At the r2SCAN level, orthorhombic La₃Si₄ (Immm, orthorhombic) shows a net moment of 0.09 μB per atom.

At the r2SCAN level, the (101̄1) surface plane of hexagonal CrCa₃N₃ (P6₃/m, hexagonal) (no spin) shows a work function of 2.77 eV.

At the r2SCAN+rVV10 level, a neutral missing Te atom in monoclinic Bi₃Sr₈AsTe₂ (C2, monoclinic) (Te-rich) shows a defect formation energy of 4.55 eV.

According to HSE06, LiNiN (Pmc21) has a calculated least direct gap of 2.47 eV.

At the r2SCAN level, the (101̄2) surface plane of hexagonal SnNiLi (P6₃/mmc, hexagonal) (remark: on (10−12), next to Ni) shows a barrier to splitting adsorbed H2 in r2SCAN of 0.11 eV, a transition-state energy for splitting H2 in r2SCAN of -0.22 eV and an energy of H2's fragments side by side in r2SCAN of -0.48 eV.

At the r2SCAN level, the (011̄3) surface plane of trigonal Al₂Ga₂Zn₂Au₃Pd₃ (P3̄m1, trigonal) shows a surface energy of 0.98 J/m².

At the r2SCAN level, a neutral missing N atom in cubic IrTi₂₀Sc₆N₂₇ (Fm3̄m, cubic) shows a change of the net moment by a vacancy of 0.00 μB.

According to r2SCAN, stannite-type InZn₂CuSe₄ has a calculated band gap of 0.71 eV.

According to r2SCAN, quasi-harmonic to first order, Ta3Au2C2 (R-3m) has a mean linear thermal expansion at 300 K by r2SCAN of 7.5 10⁻⁶/K, a mean Grüneisen parameter at 300 K by r2SCAN of 1.97, a thermal pressure coefficient at 300 K by r2SCAN of 4.84 MPa/K, a thermal expansion along a at 300 K by r2SCAN of 2.3 10⁻⁶/K, a thermal expansion along b at 300 K by r2SCAN of 2.3 10⁻⁶/K and a thermal expansion along c at 300 K by r2SCAN of 17.9 10⁻⁶/K.

At the an optimally tuned hybrid with spin-orbit coupling level, monoclinic GaCd₂AgSe₂S₂ (Cm, monoclinic) shows a calculated band gap of 1.40 eV.

At the r2SCAN level, tetragonal AuOsTa₂ (P4/nmm, tetragonal) shows a volume of 16.9 Å³ per atom.

At the r2SCAN level, rhombohedral Hf₄C₃N (R3̄m, rhombohedral) shows a shear modulus of 201 GPa and a Young's modulus of 476 GPa.

At the r2SCAN+U level, monoclinic FeNi₂₄Zn₅O₃₀ (C2/m, monoclinic) shows a bulk modulus of 208 GPa.

At the r2SCAN level, the (1 3 1) surface plane of monoclinic Sc₂GdRb₃O₆ (C2/m, monoclinic) shows an ionization potential of 3.47 eV.

According to r2SCAN, orthorhombic Ta₃TiLiN₅ (Pmm2, orthorhombic) has a bulk modulus of 282 GPa.

According to r2SCAN, orthorhombic La₂N₃H₃ (Pnma, orthorhombic) has a density of 5.59 g/cm³, an energy above competing phases of -51 meV/atom and a cohesive energy of 4.66 eV/atom.

According to r2SCAN, the (1 2 1) surface plane of tetragonal Sm₂Pr₃Ge₃ (P4/m, tetragonal) has a surface energy of 0.97 J/m².

According to r2SCAN, the (1 1 1) surface plane of cubic PtFe₃N (Pm3̄m, cubic) has a work function of 5.30 eV.

At the r2SCAN+rVV10 level, rhombohedral Zr₂PTe₂ (R3̄m, rhombohedral) shows a net moment of 0.00 μB per atom.

According to LDA, hexagonal W₂Zr₇Ge₂C₈ (P6₃/mmc, hexagonal) has a shear modulus of 147 GPa and a Young's modulus of 365 GPa.

According to r2SCANh, tetragonal Rb₄SiO₄ (I4̄, tetragonal) has a calculated band gap of 3.60 eV.

According to HSE06, tetragonal Sr₄NaSiS₄ (P4̄2m, tetragonal) has a calculated band gap of 0.70 eV.

According to RPBE, the (001) surface of Mo3NiPt2 (Pmma) (remark: on (001), O next to Mo and Pt, H to Pt) has a barrier to splitting gaseous H2O in RPBE of 0.67 eV, a transition-state energy for splitting H2O in RPBE of 0.67 eV and an energy of H2O's fragments side by side in RPBE of 0.09 eV.

According to r2SCAN, the (10-10) surface of InAlS3 (P61) has a surface energy of 0.46 J/m².